First-principles data

We ran DFT-HSE06 on BaCaFeH6 (F-43m) and found that its calculated minimum direct band gap is 3.265 eV.